DFT results

hexagonal intermetallic LuCu₄In (space group P6₃mc), (213̄0) facet; DFT (r2SCAN); vacuum work function: 4.09 eV
orthorhombic intermetallic YFe₂Al₁₀ (space group Cmcm), (0 1 0) facet, non-spin-polarized; DFT (LDA); vacuum work function: 4.61 eV